serrabrancaite (H₂MnPO₅), N replacing O (NO) (next to 1 P), substitution level 1/20 / HSE (remark: not the ground state) / a-axis lattice constant: 6.762 Å / b: 7.590 Å / cell parameter along the c axis: 7.418 Å / mean nearest-neighbor distance d_NN of the dopant site: 1.588 Å / volumetric strain based on volume per atom: -1.705 %
cesium hafnium bromide CsHf₂Br₉ in P2/c, monoclinic, Se replacing Br (SeBr) (site 2 of 5), substitution level 1/36 / HSE / a-axis lattice constant: 10.71 Å / b: 7.403 Å / cell parameter along the c axis: 13.49 Å / mean nearest-neighbor distance d_NN of the dopant site: 2.560 Å / volumetric strain based on volume per atom: 1.872 %
manganese iron gallium nitride Mn₆FeGaN₂ in Fm3̄m, cubic / r²SCAN / a-axis lattice constant: 7.865 Å
Sc₃HfC₂S₂ in P3m1, trigonal, Te replacing S (TeS) (next to 3 Hf and 3 Sc), substitution level 1/8 / r²SCAN / a-axis lattice constant: 3.450 Å / cell parameter along the c axis: 12.10 Å / average distance from the dopant site to its 6 nearest neighbors: 2.796 Å / volumetric strain based on volume per atom: 2.630 %